First-principles data

## proton dissociation step [Ni(OH)(H₂O)₅]^2+ <=> [Ni(OH)₂(H₂O)₄]^+ + H^+ in water
r²SCAN-D4/SMD//B3LYP-D4 with no outer waters and a literature proton hydration energy results
remark: the same calculation in ωB97M-V/SMD missed its lab check; the method's mean absolute error on like measurements is 4.0 log units; a ligand is largely a radical, so the oxidation state is only formal
−log₁₀ Ka (T = 25 °C): -2.9

## In-Ga-Zn oxide (amorphous, 10:1:1 metal atomic ratio), O atom (of those within 4 Å) whose 1s level changes most at interstitial H (charge -1)
DFT-r2SCAN results
remark: such values missed their lab check; a learned potential made the glass; some sites include a lasting rearrangement of the glass; most sites probably have a lower form
mean magnitude of the ¹⁷O quadrupolar coupling constant C_Q over 15 sites: 3.37 MHz
smallest magnitude of C_Q = e²qQ/h for ¹⁷O among 15 sites: 1.39 MHz
unsigned ¹⁷O QCC (C_Q), max. over 15 sites: 5.52 MHz
1σ dispersion in the magnitude of C_Q (e²qQ/h) for ¹⁷O over 15 sites: 1.31 MHz
size of the quadrupole coupling C_Q of ¹⁷O (mean over the 6 sites where it's bonded to 3 In): 4.27 MHz
mean magnitude of the ¹⁷O quadrupolar coupling constant C_Q over the 4 sites coordinated by 3 In and 1 Ga: 2.90 MHz

## gaseous YEtCl2, name: dichloro(ethyl)yttrium
binary-encounter-Bethe (BEB) theory on Hartree-Fock orbitals with an ωB97M-V threshold results
remark: not checked against measurements; Hartree-Fock's electronic state may differ from DFT's
electron-impact ionization rate constant (Maxwellian EEDF, Te = 2 eV): 4.3e-16 m³/s
electron-impact ionization rate constant (Maxwellian EEDF, Te = 3 eV): 3.5e-15 m³/s
electron-impact ionization rate constant (Maxwellian EEDF, Te = 5 eV): 2.3e-14 m³/s
electron-impact ionization rate constant (Maxwellian EEDF, Te = 10 eV): 1.1e-13 m³/s

## CH₃C(CH₂)O(ads) → CH₃C(CH)O(ads) + H(ads) on the Mo(110) surface
rev-vdW-DF2 results
transition-state C–H bond length for the bond being broken: 1.56 Å
magnitude of the imaginary vibrational wavenumber at the saddle point, slab kept rigid: 1052 cm-1
Q_ads^TS (Bader, net): -1.18 e
ZPE difference between transition state and initial state: -0.13 eV

## loss of one O atom from adsorbed CH₃O to the Al/Co-terminated CoAl(110) surface, leaving CH₃* and O*
RPBE//rev-vdW-DF2 results
Ea from the adsorbed reactant: 1.45 eV

## dissociation of adsorbed CCHCHCHC to adsorbed CHCHCHC and C on the Rh(111) surface with atomic nitrogen preadsorbed at a coverage of 4.0 nm⁻², periodic surface cell of 1.01 square nanometres
r²SCAN+rVV10//rev-vdW-DF2 results
remark: the same calculation in rev-vdW-DF2 missed its lab check on clean surfaces' barriers; the slab's lower magnetic state isn't used
Ea from the adsorbed reactant: 1.71 eV
transition-state destabilization relative to the clean surface, both energies referenced to the gas (positive = less stable): 0.80 eV

## dissociative electron attachment to gas-phase GeH₃(SH) yielding H⁻ and GeH₂(SH)
CCSD(T)//ωB97X-D3(BJ) results
remark: not checked against measurements
thermochemical threshold Eth(0 K): 2.76 eV

## Hf-doped BaTiO₃ perovskite (1 Hf replacing Ti per 8 f.u.), fully relaxed, R3m, pseudocubic setting, a ≤ b ≤ c
DFT (LDA) results
remark: not checked against measurements; the cell is polar, so this may be a frozen ferroelectric's response; includes local shifts around the defects
point-charge polarization with formal ionic charges: 17.6 μC cm⁻²